Formula & Case & Method & Remark & Result \\
\hline
gas-phase formation of B(CH3)(NH2)2 and CH4 from B(CH3)2(NH2) and NH3 by protonolysis & - & PW6B95-D3(BJ)//ωB97X-D3(BJ) & the same calculation in ωB97M-V missed its lab check on activation energies & activation enthalpy at 298 K (from separated reactants, singlet path) 168.1 kJ/mol \\
the gas-phase reaction Mo(MeCp)(CO)(NO) + Si(OH)(CH3)(OSiH3)2 → MoH(OSi(CH3)(OSiH3)2)(MeCp)(CO)(NO) & second reactant: a molecular model of a silanol beside a methyl; surface modeled: a low-k organosilicate & PW6B95-D3(BJ)//ωB97X-D3(BJ) & not checked against measurements & activation enthalpy at 298 K (from separated reactants, singlet path) -41.3 kJ/mol \\
gas-phase abstraction Ru(PhEt)(chd) + F → Ru(cyclo[C(CHCH3)CHCHCHCHCH])(chd) + HF & PhEt: ethylbenzene, chd: 1,3-cyclohexadiene & PW6B95-D3(BJ)//ωB97X-D3(BJ) & the same calculation in ωB97M-V missed its lab check on activation energies & activation enthalpy at 298 K (from separated reactants, doublet path) -179.1 kJ/mol \\
formation of Zn(CH3CH)(C2H5) and NH3 from Zn(C2H5)2 and NH2 via gas-phase abstraction & - & PW6B95-D3(BJ)//ωB97X-D3(BJ) & the same calculation in ωB97M-V missed its lab check on activation energies & activation enthalpy at 298 K (from separated reactants, doublet path) 10.8 kJ/mol \\
metathesis reaction SiHCl3 + SiF4 → SiCl3F + SiHF3 in the gas phase & - & ωB97M-V//ωB97X-D3(BJ) & not checked against measurements & activation enthalpy at 298 K (from separated reactants, singlet path) 185.1 kJ/mol \\
the gas-phase oxidative addition Co(CO)3 + CH3OH → CoH(CH3O)(CO)3 & - & r2SCAN-D4//ωB97X-D3(BJ) & the same calculation in ωB97M-V missed its lab check on activation energies & activation enthalpy at 298 K (from separated reactants, doublet path) 63.2 kJ/mol \\
the gas-phase ligand exchange MoO(CH3)Cl3 + Al(CH3)3 → MoO(CH3)2Cl2 + Al(CH3)2Cl & - & PBE0-D3(BJ)//ωB97X-D3(BJ) & not checked against measurements & activation enthalpy at 298 K (from separated reactants, singlet path) -27.3 kJ/mol \\
addition reaction MoO2Br2 + H2S → MoO(OH)(SH)Br2 in the gas phase & - & r2SCAN-D4//ωB97X-D3(BJ) & not checked against measurements & activation enthalpy at 298 K (from separated reactants, singlet path) 67.1 kJ/mol \\
formation of Ga(C2H4)(C2H5)2 and CH4 from Ga(C2H5)3 and CH3 via gas-phase abstraction & - & PBE0-D3(BJ)//ωB97X-D3(BJ) & the same calculation in ωB97M-V missed its lab check on activation energies & activation enthalpy at 298 K (from separated reactants, doublet path) 30.1 kJ/mol \\
gas-phase formation of WO(CH3S)F3 and HF from WOF4 and CH3SH by protonolysis & - & PBE0-D3(BJ)//ωB97X-D3(BJ) & the same calculation in ωB97M-V missed its lab check on activation energies; the saddle lies below the separated products & activation enthalpy at 298 K (from separated reactants, singlet path) 29.4 kJ/mol \\
the gas-phase oxidative addition Ir(Me-amd)(CO)2 + SiH2Cl2 → IrH(Me-amd)(SiHCl2)(CO)2 & Me-amd: N,N'-dimethylacetamidinate & r2SCAN-D4//ωB97X-D3(BJ) & the same calculation in ωB97M-V missed its lab check on activation energies & activation enthalpy at 298 K (from separated reactants, singlet path) 18.3 kJ/mol \\
gas-phase protolysis Ta(N(CH3)2)5 + H2O2 → Ta(N(CH3)2)4(OOH) + HN(CH3)2 & - & PBE0-D3(BJ)//ωB97X-D3(BJ) & the same calculation in ωB97M-V missed its lab check on activation energies; part of the path wasn't followed, so the barrier may be higher & activation enthalpy at 298 K (from separated reactants, singlet path) -37.3 kJ/mol \\
gas-phase protolysis Rh(CH2CHCHCH2)Cp + CH3C(O)OH → Rh(CH2CHCHCH2)(CH3C(O)O) + CpH & - & PW6B95-D3(BJ)//ωB97X-D3(BJ) & the same calculation in ωB97M-V missed its lab check on activation energies & activation enthalpy at 298 K (from separated reactants, singlet path) 121.4 kJ/mol \\
the gas-phase abstraction MoH2(EtCp)2 + H → MoH2(cyclo[C(CHCH3)CHCHCHCH])(EtCp) + H2 & - & r2SCAN-D4//ωB97X-D3(BJ) & the same calculation in ωB97M-V missed its lab check on activation energies & activation enthalpy at 298 K (from separated reactants, doublet path) -6.7 kJ/mol \\
gas-phase formation of Ta(CH3S)I4 and HI from TaI5 and CH3SH by protonolysis & - & ωB97M-V//ωB97X-D3(BJ) & this method missed its lab check on activation energies & activation enthalpy at 298 K (from separated reactants, singlet path) 21.0 kJ/mol \\
gas-phase formation of TiBr2I2 and HBr from TiBr3I and HI by protonolysis & - & CCSD(T)//ωB97X-D3(BJ) & the same calculation in ωB97M-V missed its lab check on activation energies; its basis overbinds saddles with such heavy atoms, so the barrier is probably too low & activation enthalpy at 298 K (from separated reactants, singlet path) 62.6 kJ/mol \\